DFT results

Formula; System; Theory; Remark; Energy barrier for moving the defect-free domain wall over the same wall area [eV]
a vacancy of O at the 180° domain wall on (010) in polar orthorhombic (Pca21) HfO2; with the tetragonal pattern kept and the polar layers in register, at -2% biaxial strain across the polar axis, charge +2, defect at (0.25, 0.75, 0.25) of the non-polar parent's cell, 3-fold O site, one defect per 52 Å² of wall, wall moving with oxygen staying in its cation tetrahedron; HSE06 on r2SCAN+rVV10 geometries; not checked against measurements; 0.136